Simulation summary

Compound & System & Method & Remark & Result \\
\hline
a-In–Ga–Zn–O with cation ratio In:Ga:Zn = 2:3:1 & O atom (bonded to 1 In, 1 Ga and 1 Zn at 1.81 to 2.13 Å), non-defective cell, melt-quench realization 7 & HSE06 on r2SCAN geometries & such values missed their lab check; a learned potential made the glass & ¹⁷O quadrupolar coupling constant C_Q 5.65 MHz \\
amorphous gallium-zinc oxide (1:1 Ga:Zn) & O atom (bonded to 3 Ga and 1 Zn; to 2 Ga and 1 Zn without the defect; 3.81 Å from the defect) at interstitial H (charge -1; as a hydroxyl; nearest metals Zn at 2.6 Å, Ga at 2.6 Å, Zn at 2.7 Å, Zn at 2.8 Å and Ga at 2.9 Å) & r2SCAN meta-GGA & such values missed their lab check; a learned potential made the glass; metals trap two of the electrons & ¹⁷O quadrupolar coupling constant C_Q 1.55 MHz; asymmetry parameter η of the electric field gradient tensor 0.29 \\
amorphous indium-zinc oxide (5:1 In:Zn) & O atom (bonded to 3 In; 1.79 Å from the defect) at interstitial H (charge -1; as a hydroxyl; nearest metals Zn at 2.5 Å, In at 2.6 Å, In at 2.9 Å, In at 2.9 Å and In at 3.0 Å) & r2SCAN meta-GGA & such values missed their lab check; a learned potential made the glass; it may ionize in a larger cell; metals trap two of the electrons, and in HSE06 such forms are almost never as stable as charge +1 & ¹⁷O quadrupolar coupling constant C_Q 3.78 MHz; asymmetry parameter η of the electric field gradient tensor 0.60 \\
a-In–Ga–Zn–O with cation ratio In:Ga:Zn = 1:2:1 & O atom (bonded to 3 Ga and 1 Zn; 3.51 Å from the defect) at interstitial H (charge -1; as a hydroxyl; nearest metals Ga at 2.5 Å, Ga at 2.5 Å, Ga at 2.8 Å, In at 2.8 Å and In at 3.0 Å) & r2SCAN meta-GGA & such values missed their lab check; a learned potential made the glass; it may ionize in a larger cell; metals trap two of the electrons, and in HSE06 such forms are almost never as stable as charge +1; includes a lasting rearrangement of the glass & ¹⁷O quadrupolar coupling constant C_Q -2.23 MHz; asymmetry parameter η of the electric field gradient tensor 0.56 \\
a-In–Ga–Zn–O with cation ratio In:Ga:Zn = 1:4:1 & O atom (neighbours Zn at 1.94 Å (which has 4 O), Zn at 1.95 Å (5 O), Ga at 1.97 Å (5 O), In at 2.50 Å (4 O); 3.4 Å from the defect) at an O vacancy holding one H (charge -1; as H on metal; the missing O was bonded to 1 In, 1 Ga and 1 Zn; nearest metals Ga at 1.5 Å, In at 1.8 Å, Zn at 2.3 Å, In at 3.4 Å and Ga at 3.6 Å) & LAK on r2SCAN geometries & such values missed their lab check; a learned potential made the glass; metals trap two of the electrons, and in HSE06 such forms are almost never as stable as charge +1 & ¹⁷O quadrupolar coupling constant C_Q -2.93 MHz; asymmetry parameter η of the electric field gradient tensor 0.60 \\
amorphous In2O3 & O atom (bonded to 3 In; 3.60 Å from the defect) at an O vacancy (charge +2; the missing O was bonded to 4 In; nearest metals In at 2.3 Å, In at 2.5 Å, In at 2.5 Å, In at 2.7 Å and In at 3.7 Å) & HSE06 on r2SCAN geometries & such values missed their lab check; a learned potential made the glass & ¹⁷O quadrupolar coupling constant C_Q 4.31 MHz \\
amorphous gallium-zinc oxide (2:1 Ga:Zn) & O atom (neighbours Ga at 1.81 Å (which has 4 O), Ga at 1.91 Å (5 O), Zn at 1.93 Å (4 O); 3.1 Å from the defect) at interstitial H (charge -1; as H on metal; nearest metals Ga at 1.6 Å, Zn at 1.8 Å, Zn at 3.0 Å, Ga at 3.4 Å and Ga at 3.4 Å) & HSE06 on r2SCAN geometries & such values missed their lab check; a learned potential made the glass; usually not the lowest form at this charge & ¹⁷O quadrupolar coupling constant C_Q 5.72 MHz; asymmetry parameter η of the electric field gradient tensor 0.54 \\
a-In–Ga–Zn–O with cation ratio In:Ga:Zn = 3:2:1 & O atom (bonded to 2 In, 1 Ga and 1 Zn; 3.63 Å from the defect) at interstitial H (charge -1; as a hydroxyl; nearest metals In at 2.6 Å, In at 2.6 Å, Ga at 2.7 Å, In at 2.7 Å and Ga at 3.0 Å) & r2SCAN meta-GGA & such values missed their lab check; a learned potential made the glass; it may ionize in a larger cell; metals trap two of the electrons, and in HSE06 such forms are almost never as stable as charge +1 & ¹⁷O quadrupolar coupling constant C_Q -2.54 MHz; asymmetry parameter η of the electric field gradient tensor 0.70 \\
a-In–Ga–Zn–O with cation ratio In:Ga:Zn = 5:1:6 & O atom (bonded to 4 In; 3.16 Å from the defect) at an O vacancy with one H 2.7 Å away (charge -1; as H on metal; the missing O was bonded to 1 In, 1 Ga and 1 Zn; the metals nearest to the vacant site are Ga at 1.6 Å, Zn at 1.7 Å, In at 2.3 Å, Zn at 3.2 Å and Zn at 3.7 Å) & HSE06 on r2SCAN geometries & such values missed their lab check; a learned potential made the glass; it may ionize in a larger cell; metals trap two of the electrons, and in HSE06 such forms are almost never as stable as charge +1 & ¹⁷O quadrupolar coupling constant C_Q 3.81 MHz \\
a-In–Ga–Zn–O with cation ratio In:Ga:Zn = 2:1:3 & O atom (bonded to 2 In and 1 Zn; 3.77 Å from the defect) at two interstitial H from a split H2 (charge 0; as one H on metal and a hydroxyl; the metals nearest to either H are Zn at 1.7 Å, Zn at 1.8 Å, Zn at 2.2 Å, In at 2.6 Å and In at 2.8 Å) & LAK on r2SCAN geometries & such values missed their lab check; a learned potential made the glass; the sign means little, as η is near 1 & ¹⁷O quadrupolar coupling constant C_Q 4.18 MHz \\
amorphous In-Ga oxide (In:Ga = 1:2) & O atom (bonded to 1 In and 1 Ga; 3.13 Å from the defect) at an O vacancy with one H 3.4 Å away (charge +1; as H on metal; the missing O was bonded to 1 In and 3 Ga; the metals nearest to the vacant site are Ga at 1.8 Å, Ga at 2.0 Å, Ga at 2.2 Å, In at 2.7 Å and Ga at 3.3 Å) & HSE06 on r2SCAN geometries & such values missed their lab check; a learned potential made the glass & ¹⁷O quadrupolar coupling constant C_Q -6.87 MHz \\
amorphous gallium-zinc oxide (1:5 Ga:Zn) & O atom (bonded to 1 Ga and 3 Zn; 3.21 Å from the defect) at an O vacancy holding one H (charge +1; as H on metal; the missing O was bonded to 1 Ga and 3 Zn; nearest metals Zn at 1.9 Å, Ga at 2.0 Å, Zn at 2.0 Å, Zn at 2.4 Å and Zn at 3.1 Å) & LAK on r2SCAN geometries & such values missed their lab check; a learned potential made the glass; the sign means little, as η is near 1 & ¹⁷O quadrupolar coupling constant C_Q -1.65 MHz \\
amorphous indium-gallium oxide (1:1 In:Ga) & O atom (bonded to 2 In and 1 Ga at 1.81 to 2.03 Å), non-defective cell, melt-quench realization 7 & HSE06 on r2SCAN geometries & such values missed their lab check; a learned potential made the glass & ¹⁷O quadrupolar coupling constant C_Q 5.18 MHz \\
amorphous In-Ga-Zn oxide (In:Ga:Zn = 2:1:2) & O atom (bonded to 2 In and 2 Zn; 2.57 Å from the defect) at interstitial H (charge +1; as a hydroxyl; nearest metals Zn at 2.4 Å, In at 2.7 Å, In at 2.7 Å, In at 2.8 Å and Zn at 2.9 Å) & LAK on r2SCAN geometries & such values missed their lab check; a learned potential made the glass & ¹⁷O quadrupolar coupling constant C_Q -2.41 MHz \\
a-In–Ga–Zn–O with cation ratio In:Ga:Zn = 3:1:1 & O atom (bonded to 2 In and 2 Ga; to 2 In and 1 Ga without the defect; 3.44 Å from the defect) at interstitial H (charge +1; as a hydroxyl; nearest metals Zn at 2.3 Å, In at 2.6 Å, In at 2.6 Å, In at 2.6 Å and In at 3.0 Å) & HSE06 on r2SCAN geometries & such values missed their lab check; a learned potential made the glass; the structure isn't a minimum in HSE06; includes a lasting rearrangement of the glass & ¹⁷O quadrupolar coupling constant C_Q -3.96 MHz \\
a-InGaZnO4 (low density, 5.24 g/cc) & O atom (bonded to 4 In; to 2 In and 1 Ga without the defect; 2.11 Å from the defect) at an O vacancy with one H 3.9 Å away (charge -1; as H on metal; the missing O was bonded to 2 In and 1 Ga; the metals nearest to the vacant site are In at 1.6 Å, In at 2.0 Å, In at 2.9 Å, In at 3.5 Å and Ga at 3.5 Å) & LAK on r2SCAN geometries & such values missed their lab check; a learned potential made the glass; metals trap two of the electrons, and in HSE06 such forms are almost never as stable as charge +1 & ¹⁷O quadrupolar coupling constant C_Q 2.58 MHz \\
amorphous In-Zn oxide (In:Zn = 1:5) & O atom (bonded to 1 In and 2 Zn at 1.97 to 2.08 Å), defect-free, quenched sample 6 & r2SCAN meta-GGA & such values missed their lab check; a learned potential made the glass & ¹⁷O quadrupolar coupling constant C_Q 3.03 MHz; asymmetry parameter η of the electric field gradient tensor 0.52 \\
amorphous indium-gallium oxide (1:5 In:Ga) & O atom (bonded to 3 Ga; 2.89 Å from the defect) at an O vacancy (charge 0; the missing O was bonded to 1 In and 2 Ga; nearest metals Ga at 1.4 Å, In at 2.0 Å, Ga at 2.7 Å, Ga at 2.9 Å and Ga at 3.3 Å) & r2SCAN meta-GGA & such values missed their lab check; a learned potential made the glass & ¹⁷O quadrupolar coupling constant C_Q 5.50 MHz; asymmetry parameter η of the electric field gradient tensor 0.11 \\
amorphous gallium-zinc oxide (1:2 Ga:Zn) & O atom (bonded to 2 Ga and 1 Zn at 1.85 to 1.96 Å), non-defective cell, melt-quench realization 7 & HSE06 on r2SCAN geometries & such values missed their lab check; a learned potential made the glass & ¹⁷O quadrupolar coupling constant C_Q 5.45 MHz \\
amorphous gallium-zinc oxide (5:1 Ga:Zn) & O atom (bonded to 2 Ga and 1 Zn at 1.84 to 2.02 Å), non-defective cell, melt-quench realization 8 & HSE06 on r2SCAN geometries & such values missed their lab check; a learned potential made the glass & ¹⁷O quadrupolar coupling constant C_Q 5.15 MHz \\
a-In–Ga–Zn–O with cation ratio In:Ga:Zn = 1:1:2 & O atom (bonded to 1 Ga and 3 Zn; 3.41 Å from the defect) at an O vacancy holding one H (charge -1; as H on metal; the missing O was bonded to 2 Ga and 1 Zn; nearest metals Ga at 1.5 Å, Ga at 1.7 Å, Zn at 2.1 Å, Zn at 3.2 Å and Zn at 3.4 Å) & HSE06 on r2SCAN geometries & such values missed their lab check; a learned potential made the glass; metals trap two of the electrons, and in HSE06 such forms are almost never as stable as charge +1 & ¹⁷O quadrupolar coupling constant C_Q -2.19 MHz \\
amorphous In-Ga oxide (In:Ga = 3:1) & O atom (bonded to 3 In and 1 Ga at 2.03 to 2.40 Å), defect-free, quenched sample 5 & r2SCAN meta-GGA & such values missed their lab check; a learned potential made the glass & ¹⁷O quadrupolar coupling constant C_Q -2.96 MHz; asymmetry parameter η of the electric field gradient tensor 0.66 \\
amorphous indium-gallium oxide (2:1 In:Ga) & O atom (bonded to 3 In and 1 Ga; 2.95 Å from the defect) at interstitial H (charge +1; as a hydroxyl; nearest metals In at 2.3 Å, In at 2.5 Å, In at 2.8 Å, In at 2.8 Å and In at 2.8 Å) & HSE06 on r2SCAN geometries & such values missed their lab check; a learned potential made the glass & ¹⁷O quadrupolar coupling constant C_Q 3.48 MHz \\
a-In–Ga–Zn–O with cation ratio In:Ga:Zn = 1:3:6 & O atom (bonded to 1 Ga and 3 Zn at 1.86 to 2.04 Å), non-defective cell, melt-quench realization 5 & r2SCAN meta-GGA & such values missed their lab check; a learned potential made the glass & ¹⁷O quadrupolar coupling constant C_Q -1.17 MHz; asymmetry parameter η of the electric field gradient tensor 0.48 \\